When La6RhCo2 [P-31m] is calculated with PBEsol, the DOS within ~0.4 eV of E_F is 0.978 states/eV per atom. We ran r2SCAN on V₆MoMn [P4/mmm, tetragonal] and found that its DOS within ~0.4 eV of E_F is 1.200 states/eV per atom. We ran LDA on the (110) surface of Ti3Cu2Ga [P4/mmm] (3.9 Å film) and found that its work function Φ is 4.01 eV. We ran optB88-vdW on the (010) surface of BaAgSbSe3 [P21/m] (10.6 Å film) and found that its electron affinity is 3.54 eV. When a substitutional Re impurity at the Sr site in scheelite-type SrMoO₄ [I4₁/a, tetragonal] (substituted fraction x = 1/4) is calculated with r2SCAN, the substitution energy is 9.69 eV. We ran r2SCAN on a substitutional In impurity at the Cu site (site 1 of 2) in kesterite-type Cu₂ZnSnSe₄ (substituted fraction x = 1/8) and found that its theoretical highest occupied to lowest unoccupied eigenvalue gap is 0.000 eV. When the (1 1 0) MnRuCoGa surface [F-43m, cubic] (film thickness 6.1 Å) is calculated with PET-OMat-S (machine-learned potential), the surface energy σ is 2.04 J m⁻². When a substitutional B impurity at the Be site in Li₂BeSiTe₄ [I-4, tetragonal] (substituted fraction x = 1/4) is calculated with BEEF-vdW, the theoretical largest spacing between adjacent energy levels near the Fermi level is 1.317 eV and the theoretical highest occupied to lowest unoccupied eigenvalue gap is 0.000 eV.